DFT results

rhombohedral ordered AlP0.2As0.8 (R3m, No. 160), (11-20) surface, 4.0 Å thick layer / PBE+D3 (remark: doubtful: it includes the strain energy of another functional's geometry) / γ_surf: 0.79 J m-2
tetragonal ordered Cd0.2Zn0.8S (I-4m2, No. 119) / PBE / formation enthalpy: -0.77 eV/atom